First-principles data

Au8In2Al [Immm] | r²SCAN | free-carrier plasma frequency: 6.66 eV | root-mean-square Fermi velocity: 10.7 ×10⁵ m/s | ρλ: 12.5 ×10⁻¹⁶ Ω m² | plasma frequency along the direction where it is lowest: 5.66 eV | max. plasma freq.: 7.53 eV | resistivity × MFP along the best axis: 10.3 ×10⁻¹⁶ Ω m²
Sc5NiAg4 [P4/mmm] | r²SCAN | theoretical energy gap: 0.0 eV
Sn2Bi [Fmmm] | r2SCAN+rVV10 (remark: elastically unstable) | mass density: 8.39 g/cm3
Ca2Ni3AlSi4 [P-4m2] | r²SCAN | nearest-neighbour Ni–Si distance: 2.31 Å | nearest-neighbour Al–Si distance: 2.47 Å | nearest-neighbour Ca–Si distance: 3.01 Å